DFT results

Within optB88-vdW//rev-vdW-DF2, the surface reaction N2O(ads) → NO(ads) + N(ads) on Cp-covered Ru(0001) (1.9 Cp nm⁻²) (slab cell with a surface area of 1.59 nm²) (remark: the same calculation in rev-vdW-DF2 missed its lab check on clean surfaces' barriers) is found to have an activation barrier from the adsorbed reactant of 0.14 eV, a reverse activation barrier from the separately adsorbed products of 2.15 eV and an energy of the transition state relative to the gas-phase reactant of -1.35 eV.